Calculated properties

DFT-LDA run on Bi2Sb2SeSTe4 (space group Cm, no. 8), atomically thin sheet, 1L nanosheet (remark: doubtful) finished: ionization potential (IP) = 5.89 eV
DFT-LDA run on iron tetraboride (space group Pnnm, no. 58), (010) surface, 10.5 Å thick layer (remark: doubtful: it includes the strain energy of another functional's geometry) finished: surface energy γ = 4.09 J m-2
PET-OMat-S+D3(BJ) (machine-learned potential) run on Cs4HfZrBr12 (space group R-3m, no. 166) finished: bulk modulus = 14 GPa
AM05 run on AlSc2N3 (space group Immm), (001) surface, 18.5 Å film (remark: doubtful: it includes the strain energy of another functional's geometry) finished: surface energy γ = 2.68 J m-2
LAK run on InAl2AsSb2 (space group I-4m2, no. 119), (100) surface, 8.6 Å thick layer finished: calculated band gap = 0.95 eV
PBE+SOC run on TaNbAsP (space group Imm2), Sn substituting for As, 20% Sn finished: D(E) averaged from about 0.4 eV below to about 0.4 eV above E_F = 0.313 states/eV per atom
MACE-MPA-0 (machine-learned potential) run on LaYO3 (space group C2/m), neutral O vacancy (site 1 of 3), 30-atom cell, from the pure elements finished: defect formation enthalpy ΔH_f = 5.96 eV
revPBE run on Sr4SiIBr3 (space group P-43m, no. 215), Br_Si^0, 36-site supercell (remark: doubtful) finished: net μ_spin per cell = 0.003 Bohr magnetons, maximum site-projected spin moment = 0.000 Bohr magnetons